Calculated properties

CuAsTe3 (space group P21), S substituting for As, 1 in 8; DFT (PBEsol); calculated E_LUMO − E_HOMO 0.000 eV
rhombohedral Cd₂Hg₂SSe₃ (space group R3m), Br_Se (next to 3 Cd and 1 Hg), 1 in every 12 substituted; DFT (PBEsol); calculated E_LUMO − E_HOMO 0.000 eV
beta-Mn₃Al₉Si, vanadium substitutional on Mn, 1 in every 6 substituted; r2SCAN0 (remark: doubtful: the moment doesn't fit the electron count, so bands are partly filled on this k-mesh); calculated E_LUMO − E_HOMO 0.000 eV; net spin magnetization integrated over the cell 6.503 μ_B; largest local magnetic moment (spin contribution) 2.713 μ_B
stannite Cu2HgSiTe4 (space group I-42m), Br substituting for Te, 1 in 16; DFT (PBEsol); calculated E_LUMO − E_HOMO 0.000 eV
MgAg₂GaF₇ weberite, O_F (next to 1 Ga), 1 in every 28 substituted; DD-r2SCANH; calculated E_LUMO − E_HOMO 4.532 eV; net spin magnetization integrated over the cell 1 μ_B; largest local magnetic moment (spin contribution) 0.572 μ_B
tetragonal AgIn₃P₂Te₂ (space group P4̄m2); PBEsol+D3(BJ); calculated E_LUMO − E_HOMO 0.000 eV
trigonal Sn₂Ge₂S₃Se₅ (space group P3m1), In_Sn (next to 6 Se), 1 in every 6 substituted; rMS-RPBEl; calculated E_LUMO − E_HOMO 0.000 eV
rhombohedral RbCrSe₂ (space group R3m), neutral V_Se (site 2 of 2), supercell size: 28 atoms; hybrid DFT (HSE06); calculated E_LUMO − E_HOMO 0.000 eV; net spin magnetization integrated over the cell 23 μ_B; largest local magnetic moment (spin contribution) 3.575 μ_B
monoclinic MgCdSn₄O₆ (space group Cm), neutral V_O (next to 1 Mg and 3 Sn), supercell size: 36 atoms; DFT (LDA); calculated E_LUMO − E_HOMO 0.584 eV
rhombohedral WMoSSe₃ (space group R3m), neutral V_W, supercell size: 24 atoms; v2-sregTM (remark: doubtful: the moment doesn't fit the electron count, so bands are partly filled on this k-mesh); calculated E_LUMO − E_HOMO 0.000 eV
cubic Ba₄PbSn₃O₁₂ (space group Im3̄m), Ge_Sn, 1 in every 6 substituted; r2SCANh; calculated E_LUMO − E_HOMO 1.171 eV
Li2O (space group Pnma), Re substituting for Li (3-fold site), 12.5% Re; DFT (PBEsol); calculated E_LUMO − E_HOMO 0.000 eV